Calculated properties

compound & space group & system & method & remark & result \\
\hline
monoclinic GdS$_{2}$ & P2$_{1}$/c & sulfur-site bismuth (BiS) (next to 5 Gd), 1/16 substitution & r2SCAN meta-GGA & doubtful: the run may have ended in a false, metastable or unconverged electronic or spin state & net spin moment of the cell 57 μB \\
cubic Ba$_{4}$Cu$_{3}$O$_{6}$Se & Im$\bar{3}$m & neutral vacant oxygen site (VO), cell size N$_{atoms}$ = 28 & HISS+SOC & - & density of states within about 0.4 eV of the Fermi level 0.174 states/eV per atom \\
tetragonal Cd$_{3}$In & P4/mmm & indium-site zinc (ZnIn), biaxial ε$_{∥}$ = +0.8% on (001), 25% Zn & DFT (PBEsol) & doubtful & density of states within about 0.4 eV of the Fermi level 0.321 states/eV per atom \\
orthorhombic La$_{2}$Ni$_{2}$Au & Cmmm & lanthanum-site barium (BaLa), dopant: Ba, 25% & optB86b-vdW & - & density of states within about 0.4 eV of the Fermi level 0.774 states/eV per atom \\
monoclinic Cs$_{2}$BaCd$_{2}$Te$_{4}$ & C2/m & - & DFT (PBEsol) & - & electron effective mass 0.21 electron masses \\
rhombohedral Te$_{4}$O$_{9}$ & R$\bar{3}$ & - & RS-DDH & - & calculated widest gap near the Fermi level 3.919 eV; calculated gap between filled and empty levels 3.919 eV \\
monoclinic Pt$_{2}$Te$_{3}$ & C2/m & platinum-site silver (AgPt) (next to 6 Te), 1/12 substitution & r2SCAN meta-GGA & - & density of states within about 0.4 eV of the Fermi level 0.387 states/eV per atom \\
ScCu4P2 & R-3m & - & HSE06 hybrid DFT & - & calculated band gap 0.00 eV \\